Computed values

CrGaGeS5 [P-1] was studied in r²SCAN+rVV10, where its volume equals 20.7 Å³ per atom.
TiTaReAu [P4/nmm] was studied in PBEsol, where its volume equals 16.2 Å³ per atom.